When trigonal Ba₃CaU₂O₉ (space group P3̄m1, no. 164) is calculated with r2SCAN+U shifted to the HSE06 gap, the refractive index at 589 nm (across c) is 2.02 and the refractive index at 589 nm (along c) is 2.03.